Computed values

Within DFT-r2SCAN, KZrS2 [R-3m] is found to have a distance between the nearest zirconium and sulfur atoms of 2.63 Å and a distance between the nearest potassium and sulfur atoms of 3.09 Å.